Simulation summary

PET-OMAD-S (machine-learned potential) gives SiPb in #194 a relative total energy (I-4m2 phase taken as zero) of 35.79 meV per atom. DFT-r2SCAN gives GeSb2Se4 in #166 (remark: doubtful: it includes the strain energy of another functional's geometry) a relative total energy (I-4m2 phase taken as zero) of 161.3 meV per atom. PW91 gives tin germanide (SnGe) in #186 (remark: doubtful: it includes the strain energy of another functional's geometry) a relative total energy (I-4m2 phase taken as zero) of -167.4 meV per atom. DFT-PBE predicts that zinc-blende SiGe has a relative total energy (I-4m2 phase taken as zero) of -282.3 meV per atom. PBEsol+D3(BJ) gives CdHgSeTe in R3m (remark: doubtful: it includes the strain energy of another functional's geometry) a relative total energy (I-4m2 phase taken as zero) of 7.84 meV per atom. SCAN predicts that SiGa in #216 (remark: doubtful: it includes the strain energy of another functional's geometry) has a relative total energy (I-4m2 phase taken as zero) of -19.34 meV per atom.